First-principles data

crystal & symmetry & theory & atomic volume [Å³ per atom] \\
\hline
Na4ZnCdS4 & I222 & PET-MAD-S 1.6+D3(BJ) (machine-learned potential) & 21.7 \\